Simulation summary

DFT-r2SCAN predicts that the (121) surface of InRhO3 (Pnma) (on: cation) has an adsorption energy of CO on a metal or metalloid ion of -2.15 eV.

r2SCAN+U gives the MgNiP2O7(110) surface (C2) (on: cation) an adsorption energy of CO on a metal or metalloid ion of -0.68 eV, an adsorption energy of H2O on a metal or metalloid ion of -1.13 eV and an adsorption energy of CO on a metal or metalloid ion less that of H2O of 0.45 eV.

r2SCAN+U gives the Sr2CuNi2GaTe2O12(001) surface (P-1) (on: cation) an adsorption energy of CO on a metal or metalloid ion of -0.39 eV, an adsorption energy of H2O on a metal or metalloid ion of -0.99 eV and an adsorption energy of CO on a metal or metalloid ion less that of H2O of 0.60 eV.

r2SCAN+U predicts that the Mg3RuW4O16(211) surface (P-1) has an adsorption energy of CO on a metal or metalloid ion of -1.65 eV.

r2SCAN+U predicts that the CaV7O8(100) surface (Fm-3m) (on: cation) has an adsorption energy of CO on a metal or metalloid ion of -1.39 eV, an adsorption energy of H2O on a metal or metalloid ion of -0.81 eV and an adsorption energy of CO on a metal or metalloid ion less that of H2O of -0.58 eV.

DFT-r2SCAN gives the (010) surface of NiWO4 (P2/c) (on: cation) an adsorption energy of CO on a metal or metalloid ion of -0.67 eV, an adsorption energy of H2O on a metal or metalloid ion of -0.99 eV and an adsorption energy of CO on a metal or metalloid ion less that of H2O of 0.31 eV.

r2SCAN+U predicts that the CuVO3(110) surface (C2/c) (on: cation) has an adsorption energy of CO on a metal or metalloid ion of -1.20 eV, an adsorption energy of H2O on a metal or metalloid ion of -0.49 eV and an adsorption energy of CO on a metal or metalloid ion less that of H2O of -0.72 eV.

r2SCAN+U gives the (001) surface of Mg13Ni4TcO18 (P4/nmm) (on: cation) an adsorption energy of CO on a metal or metalloid ion of -3.07 eV and an adsorption energy of H2O on a metal or metalloid ion of -0.91 eV.